Compound & Symmetry & Case & Method & Remark & Result \\
\hline
hexagonal BaIr(11$\bar{2}$0) surface & No. 194 & 7.9 Å thick film & r²SCAN & doubtful & near-Fermi-level density of states (DOS, window half-width ≈ 0.2 eV) 0.597 states/eV per atom \\
orthorhombic Pd$_2$Sn(010) surface & - & 8.7 Å thick film & BLYP & - & near-Fermi-level density of states (DOS, window half-width ≈ 0.2 eV) 0.526 states/eV per atom \\
tetragonal MgAgZn$_2$(100) surface & No. 119 & 8.2 Å thick film & r²SCAN & - & near-Fermi-level density of states (DOS, window half-width ≈ 0.2 eV) 0.307 states/eV per atom \\
Nb8Ru & I4/mmm & - & r2SCAN+SOC & - & near-Fermi-level density of states (DOS, window half-width ≈ 0.2 eV) 0.912 states/eV per atom \\
La2PdNiCu & P21/m & - & PBEsol & - & near-Fermi-level density of states (DOS, window half-width ≈ 0.2 eV) 0.708 states/eV per atom \\
LaSc2Ga2 & I4/mmm & (100) surface, 6.6 Å film & rMS-RPBEl & - & near-Fermi-level density of states (DOS, window half-width ≈ 0.2 eV) 1.377 states/eV per atom \\
Nb2PdSi2 & P4/mbm & - & HISS & - & near-Fermi-level density of states (DOS, window half-width ≈ 0.2 eV) 0.419 states/eV per atom \\
Pt5Cu4 & I4/mmm & (100) surface, 12.1 Å film & PBEsol & - & near-Fermi-level density of states (DOS, window half-width ≈ 0.2 eV) 0.998 states/eV per atom \\
CrMo2CN2 & P-6m2 & - & mBEEF & - & near-Fermi-level density of states (DOS, window half-width ≈ 0.2 eV) 0.581 states/eV per atom \\
ZrNiGe & P63mc & (10-10) surface, 3.5 Å film & HSEsol & - & near-Fermi-level density of states (DOS, window half-width ≈ 0.2 eV) 0.830 states/eV per atom \\
Ta6CrRu & I4/mmm & (100) surface, 11.2 Å film & MS-PBEl & - & near-Fermi-level density of states (DOS, window half-width ≈ 0.2 eV) 0.944 states/eV per atom \\
trigonal Ag$_4$CuIn(11$\bar{2}$0) surface & No. 156 & 4.4 Å thick film & AM05 & doubtful & near-Fermi-level density of states (DOS, window half-width ≈ 0.2 eV) 0.324 states/eV per atom \\
orthorhombic ZrSnSSe$_3$ & No. 31 & two-dimensional structure, layer count 2 & LDA & - & near-Fermi-level density of states (DOS, window half-width ≈ 0.2 eV) 0.208 states/eV per atom \\
tetragonal Mg$_2$Sc$_2$Co(001) surface & No. 139 & 10.0 Å thick film & HSE06 & - & near-Fermi-level density of states (DOS, window half-width ≈ 0.2 eV) 0.369 states/eV per atom; spin polarisation near the Fermi level 79.04 %; largest local magnetic moment (spin contribution) 1.712 μ_B \\
trigonal Mg$_2$MnPd$_3$(10$\bar{1}$0) surface & No. 164 & 7.6 Å thick film & HSE06 & not the ground state & near-Fermi-level density of states (DOS, window half-width ≈ 0.2 eV) 0.341 states/eV per atom; spin polarisation near the Fermi level -7.68 % \\
MgZrSb & - & (001) thin film, film thickness ~7 Å, plane indexed on the ordered lattice, Y replacing the outermost Mg atoms & WC & - & near-Fermi-level density of states (DOS, window half-width ≈ 0.2 eV) 1.002 states/eV per atom \\